K2UO4(001) covered by HfN(100) / r2SCAN+rVV10 (remark: this method failed a lab check: work of separation) / work of separation: 1.84 J/m^2
R-3 ZnTiO3(0001) on P63/mmc BaAgP(0001) / r2SCAN+rVV10 / work of separation: 1.02 J/m^2 / shortest distance across the interface: 2.36 Å / interface dipole potential: 1.68 eV
AlSb(110) covered by MoB2(01-12) / r2SCAN+rVV10 (remark: this method failed a lab check: work of separation) / work of separation: 2.07 J/m^2
TaSi2(0001) covered by Al(111) / r2SCAN+rVV10 / work of separation: 3.30 J/m^2 / shortest distance across the interface: 2.72 Å / work function difference (film minus the substrate): -0.207 eV
F-43m YNiBi(110) on P42/mnm SnO2(100) / r2SCAN+rVV10 / work of separation: 1.81 J/m^2 / shortest distance across the interface: 2.00 Å / interface dipole potential: -2.05 eV
Fm-3m Pb(100) on Cmce BaB2Se6(001) / r2SCAN+rVV10 (remark: this method failed a lab check: work of separation) / work of separation: 0.345 J/m^2
P63/mmc Co(10-11) on Cmc21 Al4CO4(110) / r2SCAN+rVV10 (remark: this method failed a lab check: work of separation) / work of separation: 1.26 J/m^2
MgSe2(100) covered by Ba3P14(010) / r2SCAN+rVV10 / work of separation: 0.440 J/m^2 / shortest distance across the interface: 2.27 Å / interface dipole potential: -0.152 eV